crystal, symmetry, functional, spacing of the two lowest conduction bands in the spin channel of the CBM [eV], hole DOS mass mdh [mₑ], hole effective density of states (Nv) at 300 K [per cm³]
orthorhombic Na2V3SeS6, "Amm2, #38", DFT (r2SCAN), 0.45, 6.2, 3.9e+20